Computed values

## bare cubic TaN(100), recoil ejection of Ta from the surface, single recoil event of 9.477 eV, Ta knocked outward at 0° to the surface normal, starting 0.35 Å below the highest atom, 5 Ta-N bonds to the substrate, 0.77 nm² supercell at 0 K
r²SCAN molecular dynamics results
upward displacement of the Ta atom at 204.48 fs: 3.52 Å
upward displacement of the Ta atom at 269.04 fs: 4.01 Å